First-principles data

Ag5Cu (space group P-3m1) by SevenNet-0 (machine-learned potential) → average volume per atom 17.2 A^3/atom
Ba3SrO4 (barium strontium oxide) (space group Cmmm, orthorhombic) by DFT (PBEsol) → average volume per atom 19.7 A^3/atom
MgCd2ZnTe4 (magnesium cadmium zinc telluride) (space group P-42m, tetragonal) by DFT (LDA) → average volume per atom 31.6 A^3/atom
Tl2LiMnH6 (thallium lithium manganese hydride) (space group P-3m1, trigonal) by DFT (PBEsol) → average volume per atom 11.7 A^3/atom
VCoGe (space group Pnma) by DFT (PBEsol) → average volume per atom 12.4 A^3/atom
Ta3NbB4 (tantalum niobium boride) (space group Pm-3m, cubic) by DFT (r2SCAN) → average volume per atom 12.1 A^3/atom
intermetallic Zr4NiGa (space group P4/mcc, tetragonal) by PET-OMat-S (machine-learned potential) → average volume per atom 19.4 A^3/atom
Ag2CuAl4 (space group Imm2) by DFT (r2SCAN) → average volume per atom 15.5 A^3/atom